DFT results

PBEsol+D3 gives Al2SeSBrCl in Pm, monoclinic (SL with (m, n) = (1, 1)) a hole mass (harmonic mean over directions) of 1.091 m_e and a median energy of the optical transitions of 7.026 eV.